## Pca2₁ ZrO2 with Ga on 6.25% and Nb on 6.25% of the cation sites, fully relaxed Zr28Ga2Nb2O64 supercell, one special quasi-random structure
DFT-HSE06 results
remark: not checked against measurements
computed band gap (counting any defect levels): 4.8 eV

## Ca-doped t-Hf0.5Zr0.5O2 (P42/nmc) with 3.12% cation substitution, 1.56% charge-compensating and 1.56% uncompensated O vacancies per O site, fully relaxed Zr16Hf15CaO62 supercell, one special quasi-random structure
HSE06 on r2SCAN+rVV10 geometries results
remark: not checked against measurements
computed band gap (counting any defect levels): 2.2 eV

## brookite TiO2 with 4 Y for Ti and 2 O vacancies in 8 formula units, lowest arrangement found, stress-free, space group P21/c
HSE06 on r2SCAN+rVV10 geometries results
remark: not checked against measurements; the brookite cell is probably only metastable; the brookite cell is partly reconstructed; the brookite cell's phonons weren't tested
computed band gap: 4.0 eV

## B-doped wurtzite GaN with B on 16.7% of cation sites, (0001)-oriented film at +2% epitaxial strain, biaxial, one Ga40B8N48 special quasirandom structure, uniform switching through the hexagonal layered (h-BN-type) phase
HSE06 on r2SCAN+rVV10 geometries results
computed band gap (at the transition state): 2.7 eV

## monoclinic HfO2 (P21/c) alloyed with La and Ta at 6.25% and 6.25% of the metal sites, respectively, fully relaxed Hf28La2Ta2O64 supercell, one special quasi-random structure
HSE06 on r2SCAN+rVV10 geometries results
remark: not checked against measurements
computed band gap (counting any defect levels): 5.2 eV

## polar orthorhombic (Pca21) ZrO2 with Ni on 3.12% of the cation sites and compensating vacancies on 1.56% of the O sites, stress-free, one quasi-random Zr31NiO63 cell, uniform polarization reversal with the polar and spacer layers swapping roles
HSE06 on r2SCAN+rVV10 geometries results
computed band gap (at the transition state): 4.7 eV

## wurtzite-type AlN, (0001) film under 0% biaxial strain, lowest of the unconstrained polarization-reversal paths found, 48 f.u. reversed
HSE06 on r2SCAN+rVV10 geometries results
computed band gap (at the transition state): 5.2 eV

## tetragonal P42/nmc ZrO2 with Y substituting 6.25% of the cation sites and charge-compensating vacancies on 1.56% of the O sites, on a (001) polar-phase template at 0% epitaxial strain, in its own energetically favored orientation, one Zr30Y2O63 quasirandom configuration
HSE06 on r2SCAN+rVV10 geometries results
remark: not checked against measurements
computed band gap (counting any defect levels): 5.6 eV

## Be-doped wurtzite ZnO with Be on 16.7% of cation sites, fully relaxed Zn40Be8O48 supercell, one special quasi-random structure
r2SCAN+rVV10 results
remark: the same calculation in HSE06 missed its lab check
computed band gap (counting any defect levels): 1.8 eV

## anatase TiO2 supercell of 8 formula units with 2 Al and 2 Ta substituting for Ti, energetically preferred among sampled configurations, mechanically free, C222 structure
HSE06 on r2SCAN+rVV10 geometries results
remark: not checked against measurements
computed band gap: 4.0 eV

## wurtzite AlN with Hf on 8.33% of the cation sites and C on 8.33% of the anion sites, fully relaxed Al44Hf4C4N44 supercell, one special quasi-random structure
DFT (LDA) results
remark: the same calculation in HSE06 missed its lab check
computed band gap (counting any defect levels): 2.8 eV

## Hf0.5Zr0.5O2 in the tetragonal P42/nmc phase, on a (011) polar-phase template at +1% epitaxial strain, in its own energetically favored orientation, one Hf16Zr16O64 quasirandom configuration
DFT (LDA) results
remark: not checked against measurements
computed band gap: 4.2 eV

## polar orthorhombic (space group No. 29, Pca2_1) Hf0.5Zr0.5O2 containing Nb on 12.5% of cation sites and compensating cation-site vacancies on 3.12% of cation sites, fully relaxed Zr14Hf13Nb4O64 supercell, one special quasi-random structure
HSE06 on r2SCAN+rVV10 geometries results
remark: not checked against measurements
computed band gap (counting any defect levels): 4.4 eV

## B1 MgO, (001)-oriented film under +1% biaxial strain, space group I4/mmm
DD-PBE0 on r2SCAN+rVV10 geometries results
remark: not checked against measurements
computed band gap: 7.9 eV

## rock-salt GaN with 12.5% of the cations replaced by Mg and 4.17% of the N atoms removed for charge neutrality, fully relaxed Ga42Mg6N46 supercell, one special quasi-random structure
HSE06 on r2SCAN+rVV10 geometries results
remark: this method missed its lab check
computed band gap (counting any defect levels): 1.9 eV

## polar orthorhombic Hf0.5Zr0.5O2 (space group 29) with cation-site Ca at 3.12% and compensating O vacancies on 1.56% of the O sublattice, film orientation (001), +2% biaxial strain, Zr16Hf15CaO63 simulation cell, one quasi-random structure
DFT (LDA) results
remark: not checked against measurements
computed band gap (counting any defect levels): 3.5 eV

## polar orthorhombic ZrO2 (space group 29) with cation-site Ba at 3.12% and compensating O vacancies on 1.56% of the O sublattice, film orientation (001), -2% biaxial strain, Zr31BaO63 simulation cell, one quasi-random structure
HSE06 on r2SCAN+rVV10 geometries results
remark: not checked against measurements
computed band gap (counting any defect levels): 5.3 eV

## layered hexagonal (held flat) GaN with Zn on 8.33% of the cation sites and Ti on 8.33% of the cation sites, stress-free, one quasi-random Ga40Zn4Ti4N48 cell
DFT-PBEsol results
remark: the same calculation in HSE06 missed its lab check
computed band gap (counting any defect levels): 1.5 eV

## perovskite-phase SrHfO3, (110)-oriented film under 0% biaxial strain, space group P-1
DD-PBE0 on r2SCAN+rVV10 geometries results
remark: not checked against measurements
computed band gap: 6.4 eV

## polar orthorhombic (Pca21) HfO2 with Ca on 3.12% of the cation sites and compensating vacancies on 1.56% of the O sites, clamped to the polar phase's (111) plane at -3% biaxial strain, in its own lowest orientation, one quasi-random Hf31CaO63 cell
r2SCAN+rVV10 results
remark: not checked against measurements
computed band gap (counting any defect levels): 4.1 eV

## layered hexagonal (held flat) Al0.75Sc0.25N with La on 8.33% of the cation sites, clamped to the wurtzite phase's (0001) plane at 0% biaxial strain, one quasi-random Al32Sc12La4N48 cell
DFT-PBEsol results
remark: the same calculation in HSE06 missed its lab check
computed band gap (counting any defect levels): 1.4 eV

## ZrO2 in the tetragonal P42/nmc phase with 12.5% cerium substitution on the cation sublattice, on a (111) polar-phase template at 0% epitaxial strain, in its own energetically favored orientation, one Zr28Ce4O64 quasirandom configuration
DFT-PBEsol results
remark: not checked against measurements
computed band gap (counting any defect levels): 2.3 eV

## Zn-Ti co-doped wurtzite GaN with 16.7% Zn and 16.7% Ti on the cation sites, fully relaxed Ga32Zn8Ti8N48 supercell, one special quasi-random structure
DFT-HSE06 results
remark: this method missed its lab check
computed band gap (counting any defect levels): 2.6 eV

## polar orthorhombic (Pca21) ZrO2 with Ga on 12.5% of the cation sites and F on 6.25% of the anion sites, stress-free, one quasi-random Zr28Ga4O60F4 cell, uniform polarization reversal through the tetragonal structure
HSE06 on r2SCAN+rVV10 geometries results
computed band gap (at the transition state): 5.6 eV

## the 180° domain wall on (100) in polar orthorhombic (Pca21) ZrO2, with the tetragonal pattern reversed and the polar layers in register, strained across the polar axis by -1.5% along a and 0% along b
r2SCAN+rVV10 results
remark: not checked against measurements
computed band gap (of a single domain, on the supercell's k-mesh): 4.4 eV
computed band gap (with the walls, on the supercell's k-mesh): 4.2 eV
valence-band edge shift with respect to the single domain: 0.14 eV
conduction band edge energy referenced to the single-domain conduction band edge: -0.10 eV

## Pca2₁ ZrO2 with Gd on 12.5% and Nb on 12.5% of the cation sites, stress-free, single Zr24Gd4Nb4O64 special quasirandom structure, collective polarization reversal through the nonpolar tetragonal intermediate
HSE06 on r2SCAN+rVV10 geometries results
remark: 4f levels left out
computed band gap (at the transition state): 4.7 eV

## Y-doped wurtzite AlN with Y on 8.33% of cation sites, fully relaxed Al44Y4N48 supercell, one special quasi-random structure
DFT-HSE06 results
remark: this method missed its lab check
computed band gap (counting any defect levels): 5.0 eV

## rock-salt AlN co-doped with 33.3 at.% Zn and 16.7 at.% V (cation basis), fully relaxed Al24Zn16V8N48 supercell, one special quasi-random structure
DFT (LDA) results
remark: the same calculation in HSE06 missed its lab check
computed band gap (counting any defect levels): 0.3 eV

## h-BN-like GaN with 41.7% Sc substitution on the cation sublattice, layers constrained to be planar, in-plane lattice fixed to that of wurtzite (0001) at -2% biaxial strain, one Ga28Sc20N48 special quasirandom structure
DFT-r2SCAN results
remark: the same calculation in HSE06 missed its lab check
computed band gap (counting any defect levels): 2.6 eV

## GaN:Zn,Ta (8.33 and 4.17 cat%, respectively), layered hexagonal structure with the layers fixed flat, fully relaxed Ga42Zn4Ta2N48 supercell, one special quasi-random structure
DFT-PBEsol results
remark: the same calculation in HSE06 missed its lab check
computed band gap (counting any defect levels): 1.3 eV

## polar orthorhombic Hf0.5Zr0.5O2 (space group 29) with cation-site Gd at 6.25% and compensating O vacancies on 1.56% of the O sublattice, (001) film with εxx = εyy = +3% in the film plane, one Hf15Zr15Gd2O63 SQS supercell, homogeneous reversal via space group Pbcm, O atoms traversing the cation planes
HSE06 on r2SCAN+rVV10 geometries results
remark: 4f levels left out
computed band gap (at the transition state): 4.5 eV

## rocksalt-structured GaN with substitutional Sc at a cation fraction of 45.8%, fully relaxed Ga26Sc22N48 supercell, one special quasi-random structure
HSE06 on r2SCAN+rVV10 geometries results
remark: this method missed its lab check
computed band gap (counting any defect levels): 2.6 eV